Calculated properties

formula & space group & system & functional & AMSET electron mobility along the second-best axis at 900 K [cm²/Vs] & relative contribution of polar optical phonons to electron scattering in the pure crystal at 900 K [%] & polar optical phonon scattering rate of electrons in the pure crystal at 900 K [per ps] & AMSET carrier mobility at an n-type doping level of 10¹⁹ cm⁻³ and T = 900 K [cm²/Vs] & electrical conductivity at an electron concentration of 10¹⁹ cm⁻³ and 900 K (AMSET) [S/cm] & peak n-type thermoelectric power factor S²σ at 900 K along the most favorable axis, from AMSET [μW/(cm K²)] \\
\hline
CsZnAuSe$_2$ & Cmme & temperature: 900, carriers: electrons, doping: 19 & r2SCAN & 7 & 96 & 495.2 & 6 & 10 & 12.9 \\